When a sheet of CrTaTe4 is calculated with r²SCAN, the net moment is 0.5 μB per atom.

We ran GGA-PBE on NbMn$_{2}$Al (Fm-3m, cubic) (cell parameters taken from VMn$_{2}$Al) and found that its net moment is 0.5 μB per atom.

We ran GGA-PBEsol on LaFeAl2O6 (P4/mmm) (remark: not the ground state) and found that its net moment is 0.5 μB per atom.

We ran GGA-PBEsol on hexagonal iron monoselenide and found that its net moment is 0.9 μB per atom.